CsKNa2Te2 in P-3m1, trigonal, (10-10) surface plane, film thickness 4.6 Å by HSE12 (remark: doubtful: it includes the strain energy of another functional's geometry) → surface energy γ 0.42 J m-2
MnFeNi2 in Pmmm, orthorhombic, (110) surface plane, film thickness 8.1 Å by r2SCAN (remark: not the ground state; doubtful: it includes the strain energy of another functional's geometry) → surface energy γ 1.79 J m-2
YRe4Si2 in P4_2/mnm, tetragonal, (001) surface plane, film thickness 4.1 Å by SG4 (remark: doubtful: it includes the strain energy of another functional's geometry) → surface energy γ 3.13 J m-2
AgNiS2 in P6_3/mmc, hexagonal, (11-20) surface plane, film thickness 8.3 Å by MACE-MPA-0 (machine-learned potential) → surface energy γ 0.42 J m-2
Sc3Ru2Co in Cmmm, (010) surface, 19.9 Å film by SevenNet-0 (machine-learned potential) → surface energy γ 1.63 J m-2
V5Mo4Rh in P4/mmm, tetragonal, (101) surface plane, film thickness 11.9 Å by HSE06 (remark: doubtful: it includes the strain energy of another functional's geometry) → surface energy γ 3.19 J m-2
Mg2Si3O8 in C2/m, monoclinic, (110) surface plane, film thickness 4.7 Å by SevenNet-l3i5 (machine-learned potential) → surface energy γ 0.89 J m-2
Fe2Co3Pt4 in C2/m, monoclinic, (001) surface plane, film thickness 15.0 Å by PBEsol → surface energy γ 2.67 J m-2
La2NiSn4 in Amm2, orthorhombic, (010) surface plane, film thickness 11.3 Å by MACE-MPA-0 (machine-learned potential) → surface energy γ 0.91 J m-2
NbNiSi in Pnma, (001) surface, 10.5 Å film by r2SCAN → surface energy γ 2.87 J m-2
SrCo2Ga5 in Immm, orthorhombic, (100) surface plane, film thickness 5.9 Å by HSE12 (remark: doubtful: it includes the strain energy of another functional's geometry) → surface energy γ 1.23 J m-2
Pd2TeSe2S in P2_1, monoclinic, (100) surface plane, film thickness 6.1 Å by rev-vdW-DF2 (remark: doubtful: it includes the strain energy of another functional's geometry) → surface energy γ 0.56 J m-2